DFT results

HSE06 gives monoclinic Ga$_3$Al$_3$Sb$_3$Bi$_2$As (#8) (remark: doubtful: it includes the strain energy of another functional's geometry) a mixing energy relative to GaAlSbBi and GaAlSbAs in the R3m structure of -1.499 meV per atom.